DFT results

I2Mg2Se in R-3m was studied in rMS-RPBEl, where its direction-averaged hole mass m_h (harmonic mean) equals 0.650 m0. Within HISS, the (110) surface of ScMoO4F in C2/m (10.5 Å film) is found to have a calculated direct gap E_g,dir of 6.032 eV. Within r²SCAN, AlIr3Y2 in R-3m is found to have a calculated E_g of 0.00 eV. Within HSE12s, Ti4Cu3O12 in Im-3 is found to have a N(E) within ~0.4 eV of E_F of 0.278 states/eV per atom.